First-principles data

PET-OMAD-S (machine-learned potential) gives YAgSnTe3 (P21/m) a ΔHf of -0.67 eV atom⁻¹.
HSE06 predicts that the (100) face of As2BaMg2 (I4/mmm) (4.3 Å film) has an E_surf of 0.58 J m-2.
HSE06 predicts that the point defect Ni_Co in CoRu5 (P-3m1) (16.7% Ni) has an electronic density of states near the Fermi level (within about 0.4 eV) of 0.618 states/eV per atom, a spin polarization near the Fermi level of 4.02 % and a max. atomic spin moment ms of 2.379 μB.
HSE06 predicts that the neutral point defect V_Ge (6-fold site) in Ge4HfNi6 (P-6m2) (33-atom cell, from the pure elements) (remark: doubtful: it includes the strain energy of another functional's geometry) has an E_f of 2.38 eV.
r2SCAN gives L12 Pt3Ti (Pm-3m) an electronic density of states near the Fermi level (within about 0.4 eV) of 0.656 states/eV per atom.
HSE06 predicts that the (100) face of Al2AsP (Pmn21) (9.8 Å film) has a theoretical direct band gap of 2.581 eV.
SCAN+rVV10 predicts that the point defect Se_Al in calcium titanate-type Al2MgO4 (1 in 12) has a total magnetization of the cell of 0.999 μB and a max. atomic spin moment ms of 0.367 μB.
MS-PBEl gives Ge2HfRh3 (P63/mmc) an electronic density of states near the Fermi level (within about 0.4 eV) of 0.303 states/eV per atom.
r2SCAN+D3(BJ) gives a neutral Sn-on-Se antisite (site 3 of 4) in TiSn2TaSe8 (C2/m) (24-atom cell) an electronic density of states near the Fermi level (within about 0.4 eV) of 0.375 states/eV per atom.
PBEsol predicts that V2CrRh5 (Amm2) (remark: not the ground state) has an incompressibility of 257 GPa.
HSE06 predicts that the point defect Zn_Al (site 3 of 4) in Al9TaTi2 (P-1) (1 in 18) has an electronic density of states near the Fermi level (within about 0.4 eV) of 0.294 states/eV per atom.
HSE06+D3(BJ) predicts that a freestanding sheet of PtS2 (P63mc) (4 layers) has a theoretical direct band gap of 1.972 eV.
r2SCAN gives the (100) surface of Sc4SbTe3 (I4/mmm) (14.5 Å film) an average nearest-neighbor distance ⟨dNN⟩ of 2.874 angstrom, a slab thickness between the outermost nuclei of 12.37 angstrom and a shortest interatomic contact of 2.773 angstrom.
r2SCAN+rVV10 gives IrRh (R-3m) an electronic density of states near the Fermi level (within about 0.4 eV) of 1.105 states/eV per atom.
r2SCAN predicts that a neutral Ta vacancy (site 2 of 2) in Ta2WMoN4 (P3m1) (32-atom cell, from the pure elements) has an E_f of 0.67 eV.
r2SCAN gives LiZrCu2Au2 (Imm2) (remark: doubtful: the cell and its end members may not have kept one structure) an energy relative to the composition-weighted average of LiZrCu4 and LiZrAu4 in their F-43m forms of -82.55 meV/atom.
r2SCAN predicts that the neutral point defect Au_Ca (next to 2 Au and 14 Zn) in Au2Ca3Zn9 (C2/m) (28-atom cell, from the pure elements) has an E_f of 1.59 eV.
MACE-MPA-0 (machine-learned potential) predicts that Co2NiPd5 (P2/m) has a shear sound speed (polycrystalline) of 2.549 km/s and a Debye temperature derived from elastic moduli of 352.8 K.
PBEsol predicts that the point defect Zr_Pd in B2 AlPd (Pm-3m) (1 in 16) (remark: doubtful) has a substitutional energy of 2.07 eV.
r2SCAN gives a neutral Cl vacancy (site 3 of 3) in TlZnCl3 (Cc) (30-atom cell) (remark: doubtful) a theoretical max. energy gap near EF of 1.747 eV.
LC-ωPBE gives KLi2F3 (I4/mmm) a theoretical max. energy gap near EF of 15.09 eV and a theoretical E_gap (HOMO-LUMO) of 15.09 eV.
HSE06 predicts that a neutral Nb-on-Y antisite in YNbO4 (P2/c) (24-atom cell, from the pure elements) has an E_f of 5.21 eV.
HSE06 gives CaCd2O6Te (R3) a ΔHf of -1.61 eV atom⁻¹.
HISS gives the (100) face of Ag2GaInTe4 (I-42m) (9.4 Å film) an ionization energy of 5.28 eV.
r2SCAN predicts that InO4W (P-3m1) has a ΔHf of -2.01 eV atom⁻¹.
PBEsol predicts that CoRu5Sc6 (Immm) has a Debye temperature derived from elastic moduli of 379.2 K.
HSE06 gives the (110) face of CsCl-type PtSc (6.9 Å film) a WF of 3.74 eV.
r2SCAN+SOC gives N3WY (Ama2) (remark: doubtful: it includes the strain energy of another functional's geometry) a ΔHf of -1.18 eV atom⁻¹.
PBEsol gives Fe3Ni2PdPt3 (Cm) an electronic density of states near the Fermi level (within about 0.4 eV) of 0.958 states/eV per atom, a spin polarization near the Fermi level of -34.90 %, a max. atomic spin moment ms of 2.983 μB and an energy relative to the composition-weighted average of Fe3Pt4Ni2 and Fe3Pd4Ni2 in their C2/m forms of 2.403 meV/atom.
MS1 gives NbRb3S2Te2 (Fmm2) (remark: doubtful) a reciprocal of the direction-averaged inverse hole effective mass of 1.124 m_0.
HSE12 gives the point defect As_Se (site 1 of 3) in Be2Se3Zn (Cc) (1 in 18) a theoretical max. energy gap near EF of 2.494 eV, a theoretical E_gap (HOMO-LUMO) of 0.975 eV, a total magnetization of the cell of 0.999 μB and a max. atomic spin moment ms of 0.288 μB.
HSE06 predicts that Al5CoY (P4/mmm) has a ΔHf of -0.44 eV atom⁻¹.